Computed values

Ru substituting for Al at the (211) twin boundary in θ-CuAl2, substituting on the most compressed Al site, one solute atom per 0.74 nm²; r2SCAN (remark: not checked against measurements); segregation energy relative to a substitutional site in bulk CuAl2 (negative = favorable segregation): -0.85 eV